Computed values

Si–O bond cleavage in Si(OH)$_{3}$-OSi(OH)$_{3}$ (a cluster model of SiO$_{2}$) by HCl in aqueous solution, microsolvated by 3 additional waters, 1 M etchant with its components preassociated, direct no-adduct channel other than the lowest identified by LC-ωPBE-D3(BJ)/SMD//B3LYP-D4 (remark: this method missed its lab check) → free energy of activation ΔG$_{act}$ (25 °C, max. rise from reactants or any prior minimum) 85.1 kJ mol⁻¹
A-type La$_{2}$O$_{3}$, pair made of a substitutional Ga impurity at the La site and the La vacancy, lowest-energy structure on the migration pathway by PBEsol (remark: a rival form or path lies close; not checked against measurements) → relaxation volume of the defect with charge -3, electron chemical potential at the VBM -0.2 Å3, relaxation volume at charge -3, Fermi level at the bottom of the conduction band -1.2 Å3
[Ru(NCS)(H$_{2}$O)$_{5}$]2+ in water, octahedral, doublet, ligand bound by 1 N; ligand, in any protonation state: thiocyanate by ωB97M-V/SMD//B3LYP-D4 with 12 explicit outer waters → total outer-water charge (IAO) 0.80 e
gas-phase reaction SnH3Br → SnH2 + HBr by r²SCAN-D4//PBE0-D3(BJ) (remark: not checked against measurements) → reaction enthalpy at 298 K 185.4 kJ mol⁻¹
CH3 adsorbed on bare RuAl(110), coverage 1.00 per nm², intact by r²SCAN+rVV10 → net atoms-in-molecules (Bader) charge on the adsorbate -0.52 e, ΔΦ -0.29 eV, unsigned net spin moment of the adsorbate by Hirshfeld population analysis 0.00 μ_B
bare Si(100) in the p(2×2) buckled-dimer reconstruction, S atom (in OS; bonded to O, and to Si of the surface) of reacted SOCl2 (split into OS (on Si) and 2 × Cl (on Si)), 0.85 nm⁻² coverage by r²SCAN ΔSCF on r²SCAN+rVV10 geometries (remark: its lab check passed, but had no case like this; other products may be lower; less sure, as electrons probably drifted into a level that the hole pulls down) → S 2p3/2 binding energy (referenced to the vacuum level of the adsorbate-free surface, calibrated to one measured line) 167.73 eV
Ti–Lu pair (neutral atoms, isolated), unrestricted formalism, lowest electronic state obtained by scalar-relativistic ωB97M-V (remark: unlike r2SCAN's) → twice the total spin projection (2S_z) at 1.8 Å 1, twice the total spin projection (2S_z) at 2 Å 1
[Bi(H$_{3}$SiO$_{4}$)(H$_{2}$O)$_{7}$]2+ in water, dodecahedral, singlet, ligand bound by 1 O, protonated at O ×3; ligand, in any protonation state: silicate by B3LYP-D4/C-PCM with 12 explicit outer waters → Bi–O(ligand) distance (mean) 2.246 Å, average bismuth–water bond length 2.608 Å, number of H-bonds donated by the solute to the outer waters 14, count of accepted hydrogen bonds from outer-sphere water 7
amorphous form of InGaZnO$_{4}$, O atom (bonded to 1 In, 1 Ga and 1 Zn; 2.97 Å from the defect) at an O vacancy holding one H (charge -1; as H on metal; the missing O was bonded to 3 In and 1 Zn; nearest metals In at 2.1 Å, Zn at 2.3 Å, In at 2.5 Å, In at 2.8 Å and Ga at 3.0 Å) by r2SCAN (remark: not checked against measurements; a learned potential made the glass; it may ionize in a larger cell; metals trap two of the electrons, and in HSE06 such forms are almost never as stable as charge +1; includes a lasting rearrangement of the glass; without the cell's charged background, about 0.2 eV higher per unit of positive charge; with the core hole its sign may differ) → O 1s BE shift (initial state only) vs. mean O BE of the defect-free film -0.29 eV, initial-state O 1s core-level binding energy shift relative to the same atom in the defect-free structure 0.10 eV
initially bare Si0.5Ge0.5(100), with buckled dimers (p(2×2)), after adsorbing 0.8 HCl per nm², lateral cell area of 1.23 nm² by r²SCAN+rVV10 (remark: from a provisional projection; one random arrangement of the alloy) → initial mean ICOHP of intact Ge–Si backbonds, surface Ge later bonded to 1 added H -4.84 eV, mean ICOHP of the intact Ge–Si back bonds after modification, for surface Ge bonded to 1 added H -5.14 eV
a-InGaO (In:Ga = 3:1), O atom (bonded to 2 In and 1 Ga at 1.83 to 2.07 Å), melt-quench model no. 4, without defects by r²SCAN with semicore states (remark: such values missed their lab check; a learned potential made the glass) → ¹⁷O C_Q 5.56 MHz
reaction Mo(CH2CHCH2)Cp(CO)2* → MoCp(CO)2* + CH2CHCH2* on Mo(110) precovered with 1.1 (Cp) per nm², simulation cell of 1.75 nm² in the surface plane by optB88-vdW//rev-vdW-DF2 (remark: the same calculation in rev-vdW-DF2 missed its lab check on clean surfaces' barriers; the saddle has no imaginary mode on a rigid slab) → transition-state energy relative to the gas-phase reactant -4.79 eV
gaseous GeMe2(OSiMe3), name: dimethyl(trimethylsiloxo)germanium by ωB97M-V//ωB97X-D3(BJ) (remark: not checked against measurements) → EA_ad 1.74 eV
freestanding ($\bar{1}$11)-oriented monoclinic ZrO$_{2}$ (P21/c) thin film with a thickness of 5 cation layers, H$_{2}$O uptake: 5 per 44 Å² per face by r²SCAN+rVV10 (remark: not checked against measurements) → interlayer relaxation between cation layers 1 and 2 relative to the bulk (numbered from the surface, averaged over both faces) -0.1 %, interlayer relaxation between cation layers 2 and 3 relative to the bulk (numbered from the surface, averaged over both faces) 0.3 %
the reaction SiH3Br* → SiH3* + Br* on Si-terminated hexagonal MoSi2(10-11) by harmonic transition-state theory on RPBE//rev-vdW-DF2 (remark: the saddle is mainly another motion than the bond's breaking; further bonds break past the saddle) → base-10 logarithm of the reactive sticking coefficient at 300 °C -8.0
gas-phase reaction CrO2(NMe2)2 → CrO2H(NMe2) + MeN=CH2 by ωB97M(2)//PBE0-D3(BJ) (remark: not checked against measurements) → ΔH^‡(298 K), single step 206.2 kJ mol⁻¹